DFT results

Crystal, Case, Method, Remark, Result
single Sn atom on suspended single-layer 1H-MoS2 with one V_S in the top face, adsorbed from above, r²SCAN+rVV10, -, Bader charge on the Sn atom 0.52 e; Hirshfeld-partitioned spin magnetization on Sn 0.24 μ_B; total magnetisation 2 μ_B; minimum Sn–Mo distance 2.99 Å
SiI3N(CH3)2 adsorbed on Si-terminated C49-TiSi2(021) (axes a < c < b), -, rev-vdW-DF2, "this method missed its lab check; some starts fell apart, so it may be short-lived", "adsorption energy E_ads (negative = bound) -0.91 eV; formation energy relative to CH4(g), NH3(g), SiH4(g), HI(g) and H2(g) -1.57 eV"
lanthanum interstitial in amorphous AlN, "defect charge +1, ensemble average over cells", r2SCAN, not checked against measurements; a learned potential made the glass; a lower path may be missing, "effective migration barrier over 10 Å, measured from the lowest site 4.91 eV"
bare α-Al2O3(0001), "etch step *OH + *OH → *O + H2O(g) (H2O forming from OH and a neighbouring OH; once the site has reacted with 2 HF), 1.37 nm² cell", transition-state theory on ωB97M-V//r²SCAN+rVV10, not checked against measurements; the initial surface may have a lower form; the products lie above the transition state, "log10 of the rate constant of the barrier-crossing step at 25 °C, with k in s⁻¹ -12.4; log10 of the rate constant of the barrier-crossing step at 250 °C, with k in s⁻¹ -1.2; log10 of the rate constant of the barrier-crossing step at 600 °C, with k in s⁻¹ 4.8"